LiO (P-6m2), (11-20) surface, 9.3 Å film by r²SCAN -> conduction band minimum below the vacuum level 2.15 eV
rhombohedral Rb2O(11-20) (No. 166), film 8.3 angstroms in thickness by MGGAC -> conduction band minimum below the vacuum level 0.96 eV
Pt3TeS2Se3 (Cm), sheet, 1 layer by rVV10 (remark: doubtful) -> conduction band minimum below the vacuum level 4.37 eV
ScInSe2 (R3m), (11-20) surface, 3.8 Å film by PBEsol -> conduction band minimum below the vacuum level 3.67 eV
BeZn2Te3 (P3m1), (11-20) surface, 6.3 Å film by TASK -> conduction band minimum below the vacuum level 3.02 eV
TaGaOCl4, sheet by r²SCAN -> conduction band minimum below the vacuum level 5.00 eV
rhombohedral GaAlBi2(11-20) (No. 160), film 9.0 angstroms in thickness by HISS -> conduction band minimum below the vacuum level 3.68 eV
rhombohedral HgZn4Se2Te3(11-20) (No. 160), film 4.2 angstroms in thickness by HISS -> conduction band minimum below the vacuum level 3.08 eV
Pb4SnSSe4 (I4/m), (110) surface, 13.5 Å film by r²SCAN -> conduction band minimum below the vacuum level 3.43 eV
MgCdSSe (P3m1), (11-20) surface, 10.4 Å film by PBEsol -> conduction band minimum below the vacuum level 4.00 eV
SnGe3S2Se2 (R3m), (11-20) surface, 3.9 Å film by LDA -> conduction band minimum below the vacuum level 4.00 eV
Cs2NaVO4 (P21/m), (010) surface, 9.2 Å film by vdW-DF-cx -> conduction band minimum below the vacuum level 1.17 eV
orthorhombic Rb3AuSn4(100) (No. 59), film 10.6 angstroms in thickness by LDA -> conduction band minimum below the vacuum level 2.66 eV
Pt4S5Te3 (Pm), sheet, 1 layer by r2SCAN+D3(BJ) (remark: doubtful) -> conduction band minimum below the vacuum level 4.33 eV
rhombohedral InGa3AsSb3(11-20) (No. 160), film 10.8 angstroms in thickness by PBEsol -> conduction band minimum below the vacuum level 4.13 eV
orthorhombic In2Ga3As3Sb2(100) (No. 44), film 6.3 angstroms in thickness by PBEsol -> conduction band minimum below the vacuum level 4.62 eV
In2O3 (R-3), (11-20) surface, 11.1 Å film by r2SCAN+D3(BJ)-ATM -> conduction band minimum below the vacuum level 5.49 eV [experiment: In2O3 (Ia-3): electron affinity 4.5 eV]
monoclinic ScCuSSe(100) (No. 12), film 18.6 angstroms in thickness by HISS -> conduction band minimum below the vacuum level 3.42 eV
orthorhombic Ca3VN3(001) (No. 63), film 10.0 angstroms in thickness by PBEsol -> conduction band minimum below the vacuum level 2.44 eV
monoclinic CaHOAt(010) (No. 12), film 8.3 angstroms in thickness by r²SCAN -> conduction band minimum below the vacuum level 1.93 eV
CaMg2AsSb (P3m1), (11-20) surface, 11.2 Å film by HSEsol -> conduction band minimum below the vacuum level 3.22 eV
rhombohedral CoOsF6(11-20) (No. 148), film 5.2 angstroms in thickness by HSE06 -> conduction band minimum below the vacuum level 5.86 eV
hexagonal FrZnBi(11-20) (No. 187), film 4.7 angstroms in thickness by HSE06 -> conduction band minimum below the vacuum level 2.03 eV
trigonal UBi2O6(11-20) (No. 164), film 3.9 angstroms in thickness by HSEsol -> conduction band minimum below the vacuum level 3.15 eV